Calculated properties

chlorine-terminated Si(001)-2×1 surface with one germanium atom just beneath the reaction site, reaction H(g) + Cl* → HCl(g) (abstraction by a radical) at a surface Si atom, 2.36 nm² supercell by transition-state theory on rev-vdW-DF2//r²SCAN+rVV10 (remark: r2SCAN+rVV10 missed its lab check on barriers) → log10 of the rate of crossing the barrier in s⁻¹ (from the gas at 1 Torr, per free site, 400 °C) 5.3, log10 of the rate of crossing the barrier in s⁻¹ (from the gas at 1 Torr, per free site, 600 °C) 5.4
β-Si3N4(0001) bearing 6.0 NH2 groups and 6.0 NH groups per nm², reaction N-SiH(NMe2)2* + NH3 → N-SiH(NH2)(NMe2)* + HNMe2 (co-reactant's ligand exchange; following N-H* + SiH(NMe2)3 → N-SiH(NMe2)2* + HNMe2; the grafted Si is bonded to one NH of the surface), 1.50 nm² supercell by transition-state theory on ωB97M-V//r²SCAN+rVV10 (remark: r2SCAN+rVV10 missed its lab check on barriers) → log10 of the rate of crossing the barrier in s⁻¹ (from the gas at 1 Torr, per free site, 100 °C) -17.8, log10 of the rate of crossing the barrier in s⁻¹ (from the gas at 1 Torr, per free site, 200 °C) -13.8, log10 of the rate of crossing the barrier in s⁻¹ (from the gas at 1 Torr, per free site, 300 °C) -11.1, log10 of the rate of crossing the barrier in s⁻¹ (from the gas at 1 Torr, per free site, 400 °C) -9.2, log10 of the rate constant of crossing the barrier in s⁻¹ (from the adsorbed state, 100 °C) -12.2, log10 of the rate constant of crossing the barrier in s⁻¹ (from the adsorbed state, 200 °C) -7.3
amorphous SiO2 with 4.1 OH per nm², etch step (*O)3SiCl + Cl2(g) → (*O)2SiCl2 + *OCl (Cl2 breaking the Si-O back bond), at the Si that starts bonded to O at 1.61, O at 1.63, O at 1.64 and Cl at 2.01 Å, whose 1.64 Å bond breaks, 1.45 nm² cell by transition-state theory on HSE06-D3(BJ)//r²SCAN+rVV10 with a CCSD(T) cluster correction (remark: r2SCAN+rVV10 missed its lab check on barriers; a lower path may exist; one patch of a glass that a learned potential made; one site of one small amorphous model; the surface is metastable, as it has a lower form) → log10 of the rate of crossing the barrier in s⁻¹ (from the gas at 1 Torr, per free site, 25 °C) -50.1, log10 of the rate of crossing the barrier in s⁻¹ (from the gas at 1 Torr, per free site, 250 °C) -27.5, log10 of the rate of crossing the barrier in s⁻¹ (from the gas at 1 Torr, per free site, 600 °C) -15.3, log10 of the rate constant of crossing the barrier in s⁻¹ (from the adsorbed state, 25 °C) -48.0, log10 of the rate constant of crossing the barrier in s⁻¹ (from the adsorbed state, 250 °C) -22.3, log10 of the rate constant of crossing the barrier in s⁻¹ (from the adsorbed state, 600 °C) -8.6
H-covered Ge(110), reaction Si3H8(g) + H* → Si2H5* + SiH4(g) (exchange with a surface group; the molecule's Si atom gives one of its own H atoms to the leaving group, and takes the surface's) at a surface Ge atom, 1.36 nm² cell by transition-state theory on HSE06-D3(BJ)//r²SCAN+rVV10 (remark: not checked against measurements) → log10 of the rate of crossing the barrier in s⁻¹ (from the gas at 1 Torr, per free site, 300 °C) -9.6, log10 of the rate of crossing the barrier in s⁻¹ (from the gas at 1 Torr, per free site, 400 °C) -8.0, log10 of the rate of crossing the barrier in s⁻¹ (from the gas at 1 Torr, per free site, 500 °C) -6.7, log10 of the rate constant of crossing the barrier in s⁻¹ (from the adsorbed state, 300 °C) -2.4, log10 of the rate constant of crossing the barrier in s⁻¹ (from the adsorbed state, 400 °C) -0.3, log10 of the rate constant of crossing the barrier in s⁻¹ (from the adsorbed state, 500 °C) 1.3
clean Si(001)-(2×1) surface, εxx = εyy = −1.5%, reaction AsH3(g) → AsH2* + H* (dissociative adsorption) at the two atoms of one dimer (bare Si and bare Si), 2.29 nm² supercell by transition-state theory on r²SCAN+rVV10 (remark: this method missed its lab check on barriers) → log10 of the rate of crossing the barrier in s⁻¹ (from the gas at 1 Torr, per free site, 600 °C) 4.5, log10 of the rate of crossing the barrier in s⁻¹ (from the gas at 1 Torr, per free site, 800 °C) 4.2, log10 of the rate of crossing the barrier in s⁻¹ (from the gas at 1 Torr, per free site, 1000 °C) 4.0, log10 of the rate constant of crossing the barrier in s⁻¹ (from the adsorbed state, 400 °C) 8.5, log10 of the rate constant of crossing the barrier in s⁻¹ (from the adsorbed state, 600 °C) 9.5, log10 of the rate constant of crossing the barrier in s⁻¹ (from the adsorbed state, 800 °C) 10.1
stepped 4H-SiC(000-1) surface with bilayer steps, H-terminated except at the reaction site, reaction H(g) + Cl* → HCl(g) (abstraction by a radical) at a surface Si atom at a step's edge, neighbouring Si site occupied by H, cell area 2.62 nm² by transition-state theory on ωB97M-V//r²SCAN+rVV10 with a CCSD(T) cluster correction (remark: r2SCAN+rVV10 missed its lab check on barriers) → log10 of the rate of crossing the barrier in s⁻¹ (from the gas at 1 Torr, per free site, 1100 °C) 2.6, log10 of the rate of crossing the barrier in s⁻¹ (from the gas at 1 Torr, per free site, 1350 °C) 3.1, log10 of the rate of crossing the barrier in s⁻¹ (from the gas at 1 Torr, per free site, 1600 °C) 3.4
GaN(11-20) clean surface, reaction NH3(g) → NH2* + H* (dissociative adsorption; NH2 goes to the Ga atom and H to the N atom) at two bonded surface atoms (bare Ga and bare N), 1.14 nm² supercell by transition-state theory on r²SCAN+rVV10 (remark: this method missed its lab check on barriers) → log10 of the rate of crossing the barrier in s⁻¹ (from the gas at 1 Torr, per free site, 700 °C) 4.4, log10 of the rate of crossing the barrier in s⁻¹ (from the gas at 1 Torr, per free site, 900 °C) 4.2, log10 of the rate of crossing the barrier in s⁻¹ (from the gas at 1 Torr, per free site, 1100 °C) 4.0, log10 of the rate constant of crossing the barrier in s⁻¹ (from the adsorbed state, 700 °C) 6.8, log10 of the rate constant of crossing the barrier in s⁻¹ (from the adsorbed state, 900 °C) 8.0, log10 of the rate constant of crossing the barrier in s⁻¹ (from the adsorbed state, 1100 °C) 8.8